Computed values

With harmonic transition-state theory on r2SCAN+rVV10//rev-vdW-DF2, we obtain for the elementary step NH3* → NH2* + H* on EtCp-covered Ru(10-15) (1.8 EtCp nm⁻²) (1.69 nm² cell) (remark: the same calculation in rev-vdW-DF2 missed its lab check on clean surfaces' barriers; any barrier to entering the layer is left out) a log10(reaction probability per collision from the gas) at 300 °C, site blocking by the layer ignored of -0.2.